DFT results

When Ni$_2$VO$_4$F (No. 15) is calculated with r2SCAN+U, the magnetization M is 0.00 Bohr magnetons per atom.

When BaCa$_2$SbN (No. 194) is calculated with r2SCAN meta-GGA, the magnetization M is 0.00 Bohr magnetons per atom.

When Ta$_2$WTc (No. 225) is calculated with r2SCAN meta-GGA, the magnetization M is 0.00 Bohr magnetons per atom.

When Zn$_2$BeTe$_3$ (No. 36) is calculated with HSE06 hybrid DFT, the magnetization M is 0.00 Bohr magnetons per atom.

We ran r2SCAN meta-GGA on Mn$_4$Co$_3$Ni (No. 229) and found that its magnetization M is 2.14 Bohr magnetons per atom.

When ZrSnO3 (R-3) is calculated with r2SCANh, the magnetization M is 0.00 Bohr magnetons per atom.

When V$_3$Ni$_2$SiO (No. 227) is calculated with r2SCAN meta-GGA, the magnetization M is 0.00 Bohr magnetons per atom.

When Sc$_2$CuN (No. 166) is calculated with r2SCAN meta-GGA, the magnetization M is 0.00 Bohr magnetons per atom.

We ran r2SCAN meta-GGA on Ba2AgO4 (I4/mmm) and found that its magnetization M is 0.00 Bohr magnetons per atom.

We ran r2SCAN meta-GGA on SrHfZr$_2$N$_4$ (No. 166) and found that its magnetization M is 0.00 Bohr magnetons per atom.

When Mo2P2O11 (Cm) is calculated with r2SCAN+U, the magnetization M is 0.00 Bohr magnetons per atom.

When Li$_2$Y$_2$MgHfZr$_2$N$_7$ (No. 160) is calculated with r2SCAN meta-GGA, the magnetization M is 0.00 Bohr magnetons per atom.

When Sr3WO6 (P1) is calculated with r2SCAN+U, the magnetization M is 0.00 Bohr magnetons per atom.

When Ba$_7$Bi$_8$O$_{24}$ (No. 155) is calculated with r2SCAN+rVV10, the magnetization M is 0.00 Bohr magnetons per atom.

We ran r2SCAN meta-GGA on Ti$_2$SiO$_5$ (No. 141) and found that its magnetization M is 0.00 Bohr magnetons per atom.

We ran r2SCAN meta-GGA on Y2S3 (C2/m) and found that its magnetization M is 0.00 Bohr magnetons per atom.

We ran r2SCAN+U on Tl2Pb2Cu2GeSiO8 (P-1) and found that its magnetization M is 0.00 Bohr magnetons per atom.

When Rb$_2$CdGeTe$_4$ (No. 70) is calculated with r2SCAN+rVV10, the magnetization M is 0.00 Bohr magnetons per atom.

We ran r2SCAN meta-GGA on YNi$_2$Si$_2$ (No. 139) and found that its magnetization M is 0.00 Bohr magnetons per atom.

When Ag$_2$Ru$_3$Te$_7$ (No. 31) is calculated with r2SCAN meta-GGA, the magnetization M is 0.00 Bohr magnetons per atom.

When ZrTa$_2$Nb$_5$ (No. 139) is calculated with GGA-PBEsol, the magnetization M is 0.00 Bohr magnetons per atom.

We ran r2SCAN+rVV10 on InGeS (R-3m) and found that its magnetization M is 0.00 Bohr magnetons per atom.

We ran r2SCAN meta-GGA on InS (No. 58) and found that its magnetization M is 0.00 Bohr magnetons per atom.

We ran vdW-DF3-opt2 on NbTeSe$_4$ (No. 14) and found that its magnetization M is 0.00 Bohr magnetons per atom.